| formula | space group | case | functional | remark | result |
|---|---|---|---|---|---|
| boron nitride (BN) | F-43m | in shear on (111) along [1-10], other stresses relaxed | RPBE | - | true (Cauchy) shear stress when sheared by 21% 59.2 GPa; true (Cauchy) shear stress when sheared by 24.5% 65.2 GPa; true (Cauchy) shear stress when sheared by 28% 69.6 GPa; true (Cauchy) shear stress when sheared by 29.8% 70.2 GPa |
| InGaZnO4 (amorphous, quench rate = 270 K/ps) | - | Zn atom (bonded to 4 O; 3.90 Å from the defect) at an O vacancy (charge 0; the missing O was bonded to 2 In and 1 Zn; nearest metals Zn at 1.7 Å, In at 1.9 Å, In at 2.4 Å, Zn at 2.9 Å and Zn at 3.1 Å) | LAK on r2SCAN geometries | such values missed their lab check; a learned potential made the glass | C_Q (e²qQ/h) of ⁶⁷Zn -27.1 MHz |
| polar orthorhombic (Pca21) ZrO2 with Ni on 6.25% of the cation sites and compensating vacancies on 3.12% of the O sites | - | stress-free, one quasi-random Zr30Ni2O62 cell | DFT (LDA) | not checked against measurements; the gap is narrow, which makes responses unsure | direction-averaged optical permittivity 5.58 |
| B-tantala | - | rhenium on the tantalum site (ReTa), with the pure elements as reservoirs | hybrid DFT (HSE06) | a hybrid suits this metal reservoir poorly; not checked against measurements | formation energy with the Fermi level at midgap 5.29 eV; favored charge state for the Fermi level at the gap center 2 e; formation energy at the VBM for charge state +2 0.53 eV; formation energy at the VBM for charge state +1 2.97 eV; formation energy at the VBM for charge state 0 5.79 eV; formation energy at the VBM for charge state -1 8.83 eV |
| a 3-atom Rh cluster on bare ZrN(100) | - | lowest form found, unreacted with the surface | RPBE | the same calculation in r2SCAN+rVV10 missed its lab check; the program warned about an electronic state | energy to remove one atom from the cluster as an isolated adatom 0.37 eV |
| solid Zn(ptac)2(CH4O)2 (CH4O has SMILES CO) | - | molecular crystal, space group P-1, 1 formula unit per primitive cell | rev-vdW-DF2 | - | mass per unit volume 1.574 g/cm³ |
| the gas-phase ion-pair formation e⁻ + SF5Cl → SF4Cl⁺ + F⁻ + e⁻ | - | - | B2GP-PLYP-D3(BJ)//ωB97X-D3(BJ) | not checked against measurements | reaction threshold energy from thermochemistry at 0 K 9.81 eV |
| CsCl-type LiPd | Pm-3m | r2SCAN structure | r2SCAN + SOC + Boltzmann transport with a constant mean free path | the same calculation in r2SCAN missed its lab check | ordinary Hall coefficient R0 in the weak-field limit at 295 K (negative for electron-like carriers) -0.864 ×10⁻¹⁰ m³/C |
| single W atom adsorbed on the F-passivated Si(100)-2×1 surface with one F per dimer atom | - | including any reaction with the surface | rev-vdW-DF2 | the same calculation in r2SCAN+rVV10 missed its lab check; it reacts with the surface, and a lower structure may well be missing | Eb = E_slab + E_atom − E_slab+atom 4.96 eV |
| a Si dangling bond (backed by two N and one O) near the interface of Si4O5N2 on Si(001) | - | 1.9 Å into the amorphous Si4O5N2 from interface 1, total charge 0, reaction: Si-H + H2O → Si-OH + H2 | r2SCAN + harmonic transition-state theory | one path at one site in one model; only H's modes are counted; no tunnelling; not checked against measurements | forward H/D kinetic isotope effect at 125 °C 4.0; forward H/D kinetic isotope effect at 400 °C 2.5; KIE (kH/kD) of the reverse reaction at 125 °C 1.3; KIE (kH/kD) of the reverse reaction at 400 °C 1.6 |
| gas-phase reaction Si(CH3)3(NHSi(CH3)3) + Si(NH2)4 → Si(CH3)3(NH2) + Si(CH3)3(NHSi(NH2)3) | - | second reactant: a molecular model of an amino group; surface modeled: silicon nitride | PBE0-D3(BJ)//ωB97X-D3(BJ) | not checked against measurements; part of the path wasn't followed, so the barrier may be higher | 298 K enthalpy of the transition structure on the singlet PES relative to infinitely separated reactants 113.8 kJ/mol |
| ethanol vapor adsorbed on unpassivated Ta(110) | - | coverage 0.81 per nm², intact | vdW-DF2 | the same calculation in r2SCAN+rVV10 missed its lab check; at best metastable, as a reacted form is lower in r2SCAN+rVV10 | Ead (negative values indicate attraction to the surface) -0.75 eV |